With LDA, we obtain for PtMg₂Sr in R3m a density of states within about 0.4 eV of the Fermi level of 0.534 states/eV per atom.
With TM, we obtain for Ti2NbAl9 in I4/mmm a density of states within about 0.4 eV of the Fermi level of 0.356 states/eV per atom.